DFT results

When C<sub>O</sub>-La<sub>Hf</sub> in monoclinic hafnium(IV) oxide (charge -2, spin 1/2, on the O site with 4 Hf at a mean 2.20 Å, about C1 symmetry, nucleus: La with 6 O at 2.25 to 2.46 Å and 1 C at 2.37 Å, part of the defect, 2.37 Å from the atom with the most spin) is calculated with r²SCAN on HSE06 geometries (remark: the isotropic part lacks core polarization), the isotropic ¹³⁹La hyperfine coupling a is 366 MHz and the axial ¹³⁹La hyperfine coupling b (A∥ = a + 2b) is 72.4 MHz.
We ran DD-PBE0 on HSE06 geometries on Al on La's site next to interstitial H in hexagonal La2O3 [P-3m1] (charge 0, spin 1/2, about C1 symmetry, nucleus: La with 7 O at 2.33 to 2.75 Å, 3.86 Å from the atom with the most spin) (remark: this charge is never the stable one; the cell is far too small for this state; the isotropic part lacks core polarization) and found that its isotropic ¹³⁹La hyperfine coupling a is 23.4 MHz and its axial ¹³⁹La hyperfine coupling b (A∥ = a + 2b) is -0.36 MHz.
We ran PBEsol on HSE06 geometries on La<sub>Al</sub>-O<sub>i</sub> in corundum (aluminum(III) oxide) (charge -1, spin 1/2, about C1 symmetry, nucleus: La with 10 O at 2.16 to 2.97 Å, part of the defect, 2.44 Å from the atom with the most spin) (remark: this charge is never the stable one; the isotropic part lacks core polarization) and found that its isotropic ¹³⁹La hyperfine coupling a is -4.07 MHz and its axial ¹³⁹La hyperfine coupling b (A∥ = a + 2b) is 4.20 MHz.
We ran DD-PBE0 on HSE06 geometries on La<sub>Zr</sub>-Sr<sub>Hf</sub> in HfZrO<sub>4</sub> (hafnium zirconate) [Pc] (polar orthorhombic phase, Hf and Zr in alternate (001) planes, charge 0, spin 1/2, about C1 symmetry, nucleus: La with 8 O at 2.20 to 2.91 Å, part of the defect, 4.7 Å from the atom with the most spin) (remark: the defect's images may have set the spin's place; the isotropic part lacks core polarization) and found that its isotropic ¹³⁹La hyperfine coupling a is 19.0 MHz and its axial ¹³⁹La hyperfine coupling b (A∥ = a + 2b) is 12.6 MHz.